Compound	Symmetry	Functional	Result
SrBe₂As₂	P-3m1, trigonal	r²SCAN	in-plane (ab) electron effective mass 0.29 m0; electron effective mass along c 5.7 m0
Rb₂TaBr₆	Fm-3m, cubic	r²SCAN+rVV10	C11 19.8 GPa; C12 16.7 GPa; C44 12.4 GPa